DFT results

Task: estimate the r²SCAN with half a core hole result for an O atom (neighbours Zn at 1.91 Å (which has 5 O), Zn at 1.95 Å (5 O), In at 2.19 Å (6 O), In at 2.49 Å (5 O)) in a-InGaZnO4 (low density, 5.53 g/cc) (defect-free, quenched sample 7, 1 eV broadening, energy scale calibrated to ZnO's measured peak) (remark: such values missed their lab check; a learned potential made the glass).
Answer: O K-edge absorption onset at a cross section of 0.25 Mb 531.38 eV, center of mass of the O K-edge XAS spectrum between 528 and 548 eV 538.65 eV, O K-edge XAS peak position (1st of 4 peaks) 534.4 eV, absorption peak position E_peak at the O K edge (peak 2 of 4) 538.4 eV, O K-edge absorption peak energy (3rd of 4 peaks) 541.5 eV and O K-edge XAS peak position (4th of 4 peaks) 547.2 eV